{"formula": "Ti-alloyed polar Pca2₁ HfO2 with Ti on 6.25% of cation sites", "case": "stress-free, one quasi-random Hf30Ti2O64 cell", "xc": "hybrid DFT (HSE06)", "mean static relative permittivity at constant strain": 23.2, "ε_aa(0) at fixed strain, a being the long axis": 20.1, "static dielectric constant along b at fixed strain": 25.0, "static dielectric constant parallel to the polarization axis c at constant strain": 24.6}